r²SCAN gives a Be dopant on a Nb site in diniobium nitride (space group No. 162) (remark: not checked against measurements) a defect formation energy of dissolved Be, chemical potentials fixed by bulk Be and bulk Nb of 2.41 eV.
HSE06 on r2SCAN+rVV10 geometries predicts that polar orthorhombic ZrO2 (space group 29) with a cation-site Ce fraction of 12.5% (Zr28Ce4O64 SQS (one configuration), (001) film strained biaxially by +2%, collective polarization reversal, anions crossing the cation planes, Pbcm-mediated) has a calculated band-gap energy (at the transition state) of 3.47 eV.
DD-RSH-CAM predicts that Pd on Al's site in luzonite Ga3AlAs4 (space group P-43m) (an ordered alloy) (remark: a charge may not be stable) has a q_min (lowest stable charge state) of -3 e.
PBE0-D3(BJ)/SMD//B3LYP-D4 predicts that the aqueous cleavage of the Si-O bond of Si(OH)F2-OH by F⁻ with NH4⁺ (with 3 extra water molecules treated explicitly, 1 mol L⁻¹ preassembled etchant, via an associative pathway) (remark: this method missed its lab check; in ωB97M-V/SMD it lies below a neighboring minimum, so is no barrier from that side) has a ΔG(separated reactants → TS2) at 25 °C with 2 H transfers in TS2 of 24.5 kJ/mol.